Calculated properties

H2Ra2Te in I4/mmm, (101) slab, slab thickness = 4.2 Å by DFT (PBEsol) -> ionization energy 3.13 eV
AgSe3SrY in P21/m, (100) slab, slab thickness = 8.0 Å by WC -> ionization energy 5.42 eV